## NiCuTe (space group F-43m), -3% biaxial strain in the (001) plane, other dimensions held
DFT-HSE06 results
average DOS within approximately ±0.2 eV of the Fermi level: 0.357 states/eV per atom
avg. Fermi velocity v_F: 8.478 10⁵ m/s
energy difference ΔE with respect to the unstrained lattice: 23.16 meV/atom
average in-plane stress (σ_xx + σ_yy)/2 (tensile > 0): -8.218 GPa